DFT results

LaYAu2 (P4/mmm) by r²SCAN -> Im ε_inter at ħω = 3 eV 5.0, Im ε_inter at ħω = 5 eV 7.3
Y₂CrTcSi₂C (No. 8) by r²SCAN -> partial DOS of Y 4d states at EF per eV and Y atom 0.52, partial DOS of Cr 3d states at EF per eV and Cr atom 0.95, partial DOS of Tc 4d states at EF per eV and Tc atom 0.96, partial DOS of Si 3p states at EF per eV and Si atom 0.13, partial DOS of C 2p states at EF per eV and C atom 0.11
RbK₂VF₅ (No. 71) by r2SCAN+U -> 4p orbital population per Rb atom (occupied states) 6.0, rubidium 4p band centre (filled states only, valence band top at zero) -12.09 eV, 3p orbital population per K atom (occupied states) 6.0, potassium 3p band centre (filled states only, valence band top at zero) -14.53 eV, 3d orbital population per V atom (occupied states) 3.4, vanadium 3d band centre (filled states only, valence band top at zero) -0.80 eV
rokühnite (FeCl₂·2H₂O) by HSE -> computed direct band gap 3.92 eV
LiPb₂BiTe₄ (No. 10) by r2SCAN+rVV10 -> mean Bader basin volume V_Bader of Li 4.4 Å³, mean Bader basin volume V_Bader of Pb 27.2 Å³, mean Bader basin volume V_Bader of Bi 26.7 Å³, mean Bader basin volume V_Bader of Te 42.0 Å³
BaSrNH (No. 160) by r²SCAN -> ab-plane hole mass 4.5 mₑ, hole effective mass along c 5.9 mₑ
CaScZn₄ (No. 216) by r²SCAN -> reflectance at 450 nm 31 %, reflectance at 550 nm 70 %, reflectance at 633 nm 78 %, reflectance at 650 nm 77 %
Sc₂MgTiN (No. 123) by r²SCAN -> Ti–N nearest-neighbor distance 2.11 Å, Sc–N nearest-neighbor distance 2.24 Å, Sc–Mg nearest-neighbor distance 3.08 Å